Calculations on ZnSn2Br6 [Cm] with r2SCAN yield a volume of 36.2 Å³ per atom.

Calculations on ordered Mg$_{0.8}$Cd$_{0.2}$Sb$_2$ [I4$_1$] with r²SCAN+rVV10 yield a shear modulus of 15 GPa and a Young's modulus of 39 GPa.